Calculated properties

amorphous HfO2 surface with an OH density of 6.7 nm⁻², reaction C6H5S* + H2O → PhSH + OH* at a full inhibitor layer of benzenethiol (bound by PhSH + OH* → C6H5S* + H2O; 4.2 per nm²), 1.19 nm² cell, gas at 10 Pa by transition-state theory on r2SCAN+rVV10 (remark: this method missed its lab check on layers' densities and losses; a higher saddle may lie on the way; an unconfirmed saddle; one patch of a glass that a learned potential made; the top comes before the co-reactant splits; with estimated vibrations) → kB T² d ln k/dT for the reaction from the adsorbed state at 250 °C 1.33 eV, lg(A/s⁻¹) for the forward reaction of the adsorbed reactant, T = 250 °C 15.3, lg(k/s⁻¹) for the reaction starting from the adsorbed state, 250 °C 2.5, log10 of the rate constant of the reverse reaction in s⁻¹ at 250 °C 4.4, log10 of the probability of reaction per gas-surface collision at 250 °C -4.3
amorphous Si3N4 surface with 4.3 NH2 nm⁻² and 4.3 NH nm⁻², reaction N-H* + Ti(NMe2)4 → N-Ti(NMe2)3* + HNMe2 (Ti(NMe2)4 = tetrakis(dimethylamido)titanium) at a full inhibitor layer of acetic acid (bound by AcOH + NH2* → C2H3O2* + NH3; 4.3 per nm²), 1.16 nm² cell, gas at 10 Pa by transition-state theory on ωB97M-V//r2SCAN+rVV10 (remark: not checked against measurements; its edge-sharing tetrahedra may be unusually reactive; one patch of a glass that a learned potential made; the slab has a lower form; with estimated vibrations) → kB T² d ln k/dT for the reaction from the adsorbed state at 250 °C 1.59 eV, lg(k/s⁻¹) for the reaction starting from the adsorbed state, 250 °C -5.1, log10 of the rate constant of the reverse reaction in s⁻¹ at 250 °C 9.4, log10 of the probability of reaction per gas-surface collision at 250 °C -15.5
pristine TiN(100), reaction [C2H3O2]* + Mo(PhEt)2 → [C2H3O2]Mo(PhEt)* + PhEt (Mo(PhEt)2 = bis(ethylbenzene)molybdenum) at a full inhibitor layer of acetic acid (bound by AcOH → C2H3O2* + ½ H2; 5.6 per nm²), 1.78 nm² cell, gas at 10 Pa by transition-state theory on optB88-vdW//r2SCAN+rVV10 (remark: not checked against measurements; a spectator ligand has slipped on or left its metal; an unconfirmed saddle; with estimated vibrations) → kB T² d ln k/dT for the reaction from the adsorbed state at 250 °C 3.47 eV, lg(k/s⁻¹) for the reaction starting from the adsorbed state, 250 °C -20.6, log10 of the rate constant of the reverse reaction in s⁻¹ at 250 °C -1.8, log10 of the probability of reaction per gas-surface collision at 250 °C -33.0
SiOCH model surface of methylated a-SiO2 (2.8 Si-CH3/nm², 1.4 OH/nm²), reaction O-H* + Mo(MeCp)(CO)2(NO) → O-Mo(CO)2(NO)* + MeCpH (Mo(MeCp)(CO)2(NO) = dicarbonyl(methylcyclopentadienyl)(nitrosyl)molybdenum), 1.45 nm² cell, gas at 10 Pa by transition-state theory on HSE06-D3(BJ)//r2SCAN+rVV10 (remark: r2SCAN+rVV10 missed its lab check on sticking probabilities; one patch of a glass that a learned potential made; the slab may have a lower form) → kB T² d ln k/dT for the reaction from the adsorbed state at 250 °C 1.30 eV, lg(k/s⁻¹) for the reaction starting from the adsorbed state, 250 °C 0.0, log10 of the rate constant of the reverse reaction in s⁻¹ at 250 °C 8.6, log10 of the probability of reaction per gas-surface collision at 250 °C -10.9
pristine Ru(0001), reaction HfCl4 → HfCl3* + Cl* at a full inhibitor layer of bis(dimethylamino)dimethylsilane (bound by SiMe2(NMe2)2 → SiC6H17N2* + ½ H2; 1.9 per nm²), less one molecule per cell,, 1.57 nm² cell, gas at 10 Pa by transition-state theory on rev-vdW-DF2//r2SCAN+rVV10 (remark: not checked against measurements; with estimated vibrations) → kB T² d ln k/dT for the reaction from the adsorbed state at 250 °C 0.28 eV, lg(k/s⁻¹) for the reaction starting from the adsorbed state, 250 °C 10.4, log10 of the rate constant of the reverse reaction in s⁻¹ at 250 °C 12.0, log10 of the gross forward rate per site in s⁻¹ at 250 °C, not corrected for the reverse reaction 4.1
pristine Mo(110), reaction Mo(NtBu)2(NMe2)2 → Mo(NtBu)2(NMe2)* + NMe2* (Mo(NtBu)2(NMe2)2 = bis(tert-butylimido)bis(dimethylamido)molybdenum) at a full inhibitor layer of 3-hexyne (bound by hexyne → C6H9* + ½ H2; 3.3 per nm²), 1.54 nm² cell, gas at 10 Pa by transition-state theory on optB88-vdW//r2SCAN+rVV10 (remark: not checked against measurements; from a constrained structure, not a true saddle; its electronic state is in doubt; with estimated vibrations) → kB T² d ln k/dT for the reaction from the adsorbed state at 250 °C 3.70 eV, lg(k/s⁻¹) for the reaction starting from the adsorbed state, 250 °C -27.1
amorphous Al2O3 with 7.2 OH per nm², reaction [C2H3O2]* + MoCp2H2 → H* + [C2H3O2]MoH(C5H5)2* (MoCp2H2 = bis(cyclopentadienyl)dihydridomolybdenum) at a full inhibitor layer of acetic acid (bound by AcOH + OH* → C2H3O2* + H2O; 5.4 per nm²), 1.11 nm² cell, gas at 10 Pa by transition-state theory on r2SCAN+rVV10 (remark: not checked against measurements; a higher saddle may lie on the way; an unconfirmed saddle; one patch of a glass that a learned potential made; other bonds change too; the reference layer relaxed to a lower form; the slab has a lower form; with estimated vibrations) → kB T² d ln k/dT for the reaction from the adsorbed state at 250 °C 3.39 eV, lg(A/s⁻¹) for the forward reaction of the adsorbed reactant, T = 250 °C 12.3, lg(k/s⁻¹) for the reaction starting from the adsorbed state, 250 °C -20.3, log10 of the rate constant of the reverse reaction in s⁻¹ at 250 °C -1.7, log10 of the gross forward rate per site in s⁻¹ at 250 °C, not corrected for the reverse reaction -28.1
pristine Cu(111), reaction Hf(OiPr)4 → C12H27HfO4* + H* (by C-H scission; Hf(OiPr)4 = tetraisopropoxohafnium), 1.48 nm² cell, gas at 10 Pa by transition-state theory on optB88-vdW//r2SCAN+rVV10 (remark: r2SCAN+rVV10 missed its lab check on sticking probabilities; with estimated vibrations) → kB T² d ln k/dT for the reaction from the adsorbed state at 250 °C 0.95 eV, lg(k/s⁻¹) for the reaction starting from the adsorbed state, 250 °C 2.7, log10 of the rate constant of the reverse reaction in s⁻¹ at 250 °C 9.1, log10 of the probability of reaction per gas-surface collision at 250 °C -1.0
amorphous InGaZnO4 with 6.9 OH per nm², reaction O-H* + Hf(NMe2)4 → O-Hf(NMe2)3* + HNMe2 (Hf(NMe2)4 = tetrakis(dimethylamido)hafnium), 1.16 nm² cell, gas at 10 Pa by transition-state theory on rev-vdW-DF2//r2SCAN+rVV10 (remark: this method missed its lab check on sticking probabilities; a lower path may exist; a lower, reacted state exists; one patch of a glass that a learned potential made; the slab has a lower form) → kB T² d ln k/dT for the reaction from the adsorbed state at 250 °C 0.70 eV, lg(k/s⁻¹) for the reaction starting from the adsorbed state, 250 °C 6.7, log10 of the rate constant of the reverse reaction in s⁻¹ at 250 °C 5.8, log10 of the probability of reaction per gas-surface collision at 250 °C 0.0
pristine W(110), reaction Et2S → C4H9S* + H* (by C-H scission; Et2S = diethyl sulfide), 1.13 nm² cell, gas at 10 Pa by transition-state theory on r2SCAN+rVV10 (remark: this method missed its lab check on sticking probabilities) → kB T² d ln k/dT for the reaction from the adsorbed state at 250 °C 0.47 eV, lg(A/s⁻¹) for the forward reaction of the adsorbed reactant, T = 250 °C 12.2, lg(k/s⁻¹) for the reaction starting from the adsorbed state, 250 °C 7.6, log10 of the rate constant of the reverse reaction in s⁻¹ at 250 °C 0.2, log10 of the probability of reaction per gas-surface collision at 250 °C 0.0
OH-covered Cu2O(100) (5.6 bridging OH per nm²), a model for native Cu oxide, reaction O-H* + Mo(NtBu)2(NMe2)2 → O-Mo(NtBu)2(NMe2)* + HNMe2 (Mo(NtBu)2(NMe2)2 = bis(tert-butylimido)bis(dimethylamido)molybdenum), 1.43 nm² cell, gas at 10 Pa by transition-state theory on optB88-vdW//r2SCAN+rVV10 (remark: r2SCAN+rVV10 missed its lab check on sticking probabilities) → kB T² d ln k/dT for the reaction from the adsorbed state at 250 °C 0.35 eV, lg(k/s⁻¹) for the reaction starting from the adsorbed state, 250 °C 7.5, log10 of the rate constant of the reverse reaction in s⁻¹ at 250 °C 4.7, log10 of the probability of reaction per gas-surface collision at 250 °C -0.9